r²SCAN run on Mn2Se3 (space group #11) finished: crystal density = 5.400 g cm⁻³, average nearest-neighbor distance ⟨d_NN⟩ = 2.538 angstrom, lattice parameter along the a axis = 6.473 angstrom, unit-cell parameter b = 3.734 angstrom, unit-cell parameter c = 9.046 angstrom, cell angle beta (conventional cell) = 102.7 °
r²SCAN run on MgPtNiIn (space group #216), +2% [111] uniaxial strain, lateral dimensions fixed finished: average nearest-neighbor distance ⟨d_NN⟩ = 2.731 angstrom, shortest Mg–neighbor distance in the first coordination shell = 2.729 angstrom, largest Mg–ligand distance in the first coordination shell = 2.801 angstrom
HSE run on MgHgZn2TeSe3 (space group #8), ε_biax = +1.5% in the (001) plane finished: largest Mg–ligand distance in the first coordination shell = 2.770 angstrom, strain component in the direction normal to (001) = -1.850 %
EAM (force field) run on Fe5Co2 (space group #12) (remark: without LO-TO splitting) finished: highest Γ-point phonon frequency = 310 cm-1
HSE run on ScTlS2 (space group #166) finished: m_e* = 0.66 m_0
r²SCAN run on TiNbV2N4 (space group #123) (remark: doubtful: a missing or small moment may come from starting with too little spin, or none) finished: crystal density = 6.546 g cm⁻³, average nearest-neighbor distance ⟨d_NN⟩ = 2.082 angstrom, lattice parameter along the a axis = 2.995 angstrom, unit-cell parameter c = 8.448 angstrom, average distance from the Ti site to its 6 nearest neighbors = 2.102 angstrom
DD-RSH-CAM run on zinc oxide (space group #216) finished: theoretical direct gap E_g,dir = 3.214 eV, median of the optical transition energies = 10.30 eV; vs observed: band gap 3.27 eV (zinc blende)
HSE run on TiAgGe2 (space group #129), fixed HfAgGe2 cell finished: K_0 = 79 GPa